DFT results

HSE run on a Si vacancy with 3 N in place of 3 C beside it near the interface of nitrided SiO2 on the polar faces of 4H-SiC, 3.2 Å into the 4H-SiC from interface 1, the Si face, (0001), of 4H-SiC against nitrided SiO2 (remark: one site in one model) finished: net spin moment (charge state +1) = 0.00 μB
HSE run on an O vacancy near the interface of SiO2 on Si(111), 0.6 Å into the amorphous SiO2 from interface 1, at a site bonded to 2 Si (remark: one site in one model) finished: net spin moment (charge state +1) = 1 μB, shortest distance across the vacancy, Si-Si (charge state +1) = 3.93 Å, largest Hirshfeld spin of one atom, on Si (charge state +1) = 0.54 μB
HSE run on missing oxygen atom near the interface of o-HfO₂(100) on a-SiO₂, 5.7 Å into orthorhombic HfO₂ from interface 2, site bonded to 3 Hf (remark: one site in one model) finished: net spin moment (charge state +2) = 0.00 μB, shortest distance across the vacancy, Hf-Hf (charge state +2) = 3.83 Å
HSE run on (Si2O)≡Si• + Cl near the interface of HfO₂/SiO₂ on Si(001), bottom interface Si(001)/SiO₂, no. 4, 0.5 Å on the Si side (remark: one site in one model) finished: net spin moment (charge state 0) = 0.00 μB, length of the Cl atom's shortest bond, to Si (charge state 0) = 2.060 Å, intrinsic atomic orbital (IAO) charge of the Cl atom (charge state 0) = -0.29 e